Computed values

When Cu2ZnGeS2Se2 in #31 is calculated with vdW-DF3-opt1 (remark: doubtful: it includes the strain energy of another functional's geometry), the formation enthalpy is -0.43 eV atom⁻¹.

When FeCoGa in #107 is calculated with r²SCAN (remark: doubtful; without LO-TO splitting), the highest Γ-point phonon frequency is 288 cm⁻¹.

We ran HSE06 on Zn7S5Te2 in #1 and found that its computed widest band gap in the vicinity of the Fermi level is 1.921 eV and its computed gap between the highest occupied and lowest unoccupied levels is 1.921 eV.

When SrPtAl2Si in #107 is calculated with r²SCAN, the electronic density of states near the Fermi level (within about 0.2 eV) is 0.335 states/eV per atom.

When a sheet of TlCdFBr2 in P21/m (1 layer) is calculated with rev-vdW-DF2, the formation enthalpy is -1.35 eV atom⁻¹.

When the (010) surface of Sb4Se3Te3 in Immm (6.0 Å film) is calculated with HISS (remark: doubtful: it includes the strain energy of another functional's geometry), the specific surface energy is 0.09 J m⁻².

When Ca2TiSiSe2O12 in #5 is calculated with MACE-MPA-0 (machine-learned potential), the G_VRH is 55.88 GPa, the E_Hill is 144.2 GPa, the highest zone-center phonon frequency of the computed cell is 704.2 cm⁻¹, the mixing energy relative to CaTiSeO6 and CaSiSeO6 in the P312 structure is 2.725 meV per atom, the VRH Poisson's ratio is 0.290 and the longitudinal sound speed in the polycrystalline material is 6.960 km/s.

We ran HSE06 on N incorporated on the C sublattice (next to 4 Si) in WSi2C3 in #156 (1 of 12 replaced) (remark: doubtful: it includes the strain energy of another functional's geometry) and found that its substitutional energy is -1.45 eV.

When a (100)-oriented Co4Ni3 surface in #71 (t_film = 3.6 Å) is calculated with r²SCAN, the magnetic moment is 1.53 μ_B/atom.

When Mg3Pd12Ga in #123 is calculated with MS-PBEl, the electronic density of states near the Fermi level (within about 0.4 eV) is 0.800 states/eV per atom.

When neutral antisite Ga on the Sc sublattice (site 1 of 3) in Mg2Sc3GaO8 in #8 (28-atom simulation cell) is calculated with PBEsol, the computed widest band gap in the vicinity of the Fermi level is 2.703 eV and the computed gap between the highest occupied and lowest unoccupied levels is 2.703 eV.

We ran HSE06 on Al substituting for Sn in Cd2HfSnO6 in R3 (1 in 4) and found that its computed widest band gap in the vicinity of the Fermi level is 3.117 eV, its computed gap between the highest occupied and lowest unoccupied levels is 0.329 eV, its total spin magnetic moment of the cell is 1 Bohr magnetons and its maximum spin magnetic moment on a single atom is 0.166 Bohr magnetons.

When a (100)-oriented CsCdInP2 surface in #12 (t_film = 20.5 Å) is calculated with HSE06, the computed smallest valence-to-conduction band gap at the same k-point is 1.363 eV.

When Tl2O2ClBr in #25 is calculated with SevenNet-0+D3(BJ) (machine-learned potential), the G_VRH is 7.85 GPa, the E_Hill is 21.27 GPa and the VRH Poisson's ratio is 0.356.

When Ge incorporated on the Bi sublattice (site 1 of 2) in La4Bi3Te in #139 (1 of 12 replaced) is calculated with MS0 (remark: doubtful: it includes the strain energy of another functional's geometry), the substitutional energy is 0.50 eV.

When a (010)-oriented CoNi2Te2 surface in #72 (t_film = 20.7 Å) is calculated with r²SCAN, the ⟨dNN⟩ is 2.473 angstrom, the extent of the slab's atomic coordinates along the surface normal is 18.84 angstrom and the smallest interatomic separation is 2.455 angstrom.